Calculated properties

Q: What does r²SCAN+rVV10 give for Cs2TaNiS4 in Fddd?
A: The ⟨V_Bader⟩(Cs) is 37.8 Å3, the ⟨V_Bader⟩(Ni) is 13.4 Å3, the ⟨V_Bader⟩(Ta) is 14.6 Å3 and the ⟨V_Bader⟩(S) is 33.2 Å3.

Q: What does r²SCAN+rVV10 give for Rb3CeY2S6 in C2/m?
A: The ΔE_hull is 4 meV per atom, the E_coh is 4.99 eV per atom and the ρ is 3.81 g/cc.

Q: What does r²SCAN+U shifted to the HSE06 gap give for Na2SrWF8 in Pmmm?
A: The E_onset (direct absorption, α = 1/μm) is 4.67 eV, the calculated optical absorption onset relative to Eg is 1.59 eV, the E_onset (direct absorption, α = 10/μm) is 6.62 eV, the direct-transition absorption coefficient α(589 nm) is 0.00 per μm and the ideal solar cell efficiency for a 0.5 μm thick absorber with direct absorption only is 0.0 %.

Q: What does r2SCAN give for Ba2PmSbO6 in Fm-3m?
A: The 5p-projected electron count per Ba site in the occupied bands is 5.9, the centroid of the occupied Ba 5p PDOS (E_VBM = 0) is -10.91 eV, the 5d-projected electron count per Pm site in the occupied bands is 1.5, the centroid of the occupied Pm 5d PDOS (E_VBM = 0) is -2.38 eV, the 5s-projected electron count per Sb site in the occupied bands is 0.7 and the centroid of the occupied Sb 5s PDOS (E_VBM = 0) is -7.05 eV.

Task: estimate the r²SCAN+rVV10 result for C16H18ClNO3 in P-1.
Answer: splitting of the top two valence bands 0.08 eV

Q: What does r2SCAN give for Ti4GeN2 in Cmcm?
A: The 3d-projected electron count per Ti site in the occupied bands is 2.8, the occupied Ti 3d band centre relative to EF is -2.62 eV, the 4s-projected electron count per Ge site in the occupied bands is 1.4, the occupied Ge 4s band centre relative to EF is -9.68 eV, the 4p-projected electron count per Ge site in the occupied bands is 3.2 and the occupied Ge 4p band centre relative to EF is -3.43 eV.

Q: What does r²SCAN+rVV10 give for Na2TlCl5 in Cmcm?
A: The calculated lowest direct bandgap is 2.05 eV and the calculated band gap including spin-orbit coupling is 1.97 eV.

Task: estimate the r2SCAN result for LaFe12 in I4/mmm.
Answer: local magnetic moment on La -0.38 μB

Task: estimate the r2SCAN result for ordered In0.25Al0.75N in Cm.
Answer: b-axis hole effective mass 0.60 m0, hole mass parallel to the c-axis 2.9 m0 and hole effective mass perpendicular to the bc plane 48 m0

Q: What does r2SCAN give for La3Mg3Ir2Pd in P-62m?
A: The width of the hyperbolic frequency range is 0.00 eV and the average interband contribution to Im(ε) in the 800–2500 nm range is 46.

Q: What does r²SCAN+U give for tokyoite (Ba2MnV2O8(OH))?
A: The magnitude of the H quadrupole coupling constant is 0.192 MHz and the highest-frequency H NQR line is 0.146 MHz.

Task: estimate the r2SCAN result for Ba5Ag4In in P4/mmm.
Answer: cell volume per atom 34.9 A^3/atom

Task: estimate the r2SCAN result for LaRh in Cmcm.
Answer: calculated Eg 0.00 eV

Q: What does r2SCAN give for Ba2Ag5GaAl4 in Amm2?
A: The 4p-projected electron count per Ga site in the occupied bands is 2.7, the occupied Ga 4p band centre relative to EF is -2.86 eV, the 3p-projected electron count per Al site in the occupied bands is 2.7 and the occupied Al 3p band centre relative to EF is -3.07 eV.

Q: What does r²SCAN+rVV10 give for C12H17OP in P2_1?
A: The Pugh ratio (K/G) is 3.38, the longitudinal acoustic velocity is 3.59 km s⁻¹, the transverse acoustic velocity is 1.65 km s⁻¹, the vm is 1.86 km s⁻¹, the characteristic Debye temperature Θ is 271 K and the minimum lattice thermal conductivity κ_min is 0.91 W m⁻¹ K⁻¹.

Task: estimate the r²SCAN+rVV10 result for Cs2K5O2Cl3 in I4/mmm.
Answer: effective hole mass parallel to the ab plane 1.4 m0 and hole mass parallel to the c-axis 46 m0